## PdSb in Pm-3m
r2SCAN results
hyperbolic bandwidth: 0.00 eV
chroma in the L*a*b* color space: 8
lightness in CIE L*a*b* colour space: 77
a* (CIE 1976 L*a*b*): 5
b* value: 6
smallest principal plasma frequency ħω_p: 7.90 eV

## Cs2Pb2ClF5 in P4mm
r2SCAN results
net spin moment: 0.00 μ_B/atom